We ran r2SCAN on NaTlCr₂O₈ (No. 82) and found that its volume is 12 A^3/atom.
When Cr₃GeC (No. 63) is calculated with r2SCAN, the magnetic moment is 0.0 μ_B/atom.
We ran Boltzmann equation in PET-MAD, on a structure that the potential relaxed and DFT didn't on BiRhO₃ (No. 63) (temperature: 300) and found that its average κL at 300 K (MLIP, BTE) is 15.50 W/mK, its lattice thermal conductivity along the most conductive direction at 300 K from the Boltzmann transport equation with a machine-learned potential is 27.39 W/mK, its Boltzmann-transport lattice thermal conductivity κl along the poorest-conducting direction at 300 K from a machine-learned force field is 5.77 W/mK, its ratio of maximum to minimum directional lattice thermal conductivity at 300 K from the Boltzmann transport equation with a machine learning interatomic potential is 4.75, its directionally averaged lattice thermal conductivity κL of the isotopically pure crystal at 300 K from the phonon BTE with an ML potential is 15.52 W/mK and its average phonon linewidth-to-frequency ratio at 300 K from the Boltzmann transport equation with a machine-learned interatomic potential is 1.2 %.
We ran PBEsol, for the best-conducting or the mean polarisation on Li₂RhBi (No. 216) (wavelength: 633, thickness: 10) and found that its energy of the first plasmon for the polarisation of highest conductivity or averaged over polarisations is 2.63 eV.